Calculated properties

| Crystal | Symmetry | Case | Functional | Remark | Result |
|---|---|---|---|---|---|
| La2W2O9 | #2 | phosphorus on the oxygen site (site 7 of 9), 1 out of 18 | N12-SX | - | calculated width of the largest electronic gap close to EF 2.163 eV; calculated occupied-unoccupied gap 2.163 eV; net spin magnetisation per cell 1 Bohr magnetons; largest local spin magnetic moment μ_spin 0.354 Bohr magnetons |
| MgGd3AlS7 | #173 | neutral vacant sulfur site (site 1 of 3), 24-atom host supercell | hybrid DFT (HSE06) | - | calculated width of the largest electronic gap close to EF 2.268 eV; calculated occupied-unoccupied gap 2.268 eV; net spin magnetisation per cell 42 Bohr magnetons; largest local spin magnetic moment μ_spin 7.028 Bohr magnetons |
| MgSc2N | #194 | (11-20) face, film 6.4 angstroms in thickness | DFT (PBEsol) | - | DOS near EF (about ±0.2 eV) 1.002 states/eV per atom |
| CaCu2S2 | #164 | (11-20) face, film 15.4 angstroms in thickness | hybrid DFT (HSE06) | - | ⟨dNN⟩ 2.437 Å; distance between the top and bottom atomic planes of the slab 13.87 Å; shortest nearest-neighbor distance 2.258 Å |
| Rh2Co3 | #166 | - | SevenNet-l3i5 (machine-learned potential) | - | atomic volume 12.2 Å³ per atom |
| Heusler MnRu2Ga | Fm-3m | (110) surface, 6.3 Å film | PET-OMat-S (machine-learned potential) | not the ground state | surface formation energy 2.28 J m-2 |
| Ag7In3 | #12 | (100) face, film 7.3 angstroms in thickness | DFT (PBEsol) | - | workfunction 4.34 eV |
| CuAlF6 | #148 | neutral hydrogen at an interstitial site, 32-atom host supercell | DFT (r2SCAN) | - | reflectivity R(λ = 589 nm) 12.84 %; refractive index at a wavelength of 589 nm 2.039; k (589 nm) 0.349; refractive index at a wavelength of 193 nm 1.124; k (193 nm) 0.075 |
| SrCa2Zn2Si2 | R-3m | (11-20) surface, 8.3 Å film | DFT (PBEsol) | - | DOS near EF (about ±0.2 eV) 0.685 states/eV per atom |
| VW3Se8 | #25 | neutral vacant tungsten site (site 3 of 3), 24-atom host supercell | r²SCAN+D3(BJ) | doubtful | spin polarisation near the Fermi level -7.96 %; net spin magnetisation per cell 1.627 Bohr magnetons |
| Au2Cu2Sn | #107 | palladium on the gold site (10-fold site), 1 out of 10 | DFT (PBEsol) | - | DOS near EF (about ±0.4 eV) 0.321 states/eV per atom |
| IrPdSi2 | #11 | (010) face, film 7.0 angstroms in thickness | hybrid DFT (HSE06) | - | calculated electronic band gap 0.00 eV |
| Y2AuSi2 | #127 | - | DFT (r2SCAN) | - | atomic volume 20.3 Å³ per atom |
| NbCr2S6 | #12 | - | rev-vdW-DF2 | - | magnetization M 0.52 μ_B/atom |
| RbSiH3 | P21/m | - | r²SCAN+D3(BJ) | - | atomic volume 17.6 Å³ per atom |
| MgZnSn3O8 | #8 | neutral vacant tin site (site 1 of 2), 26-atom host supercell | PBE0 | - | calculated width of the largest electronic gap close to EF 2.718 eV; calculated occupied-unoccupied gap 2.718 eV; net spin magnetisation per cell 4 Bohr magnetons; largest local spin magnetic moment μ_spin 0.852 Bohr magnetons |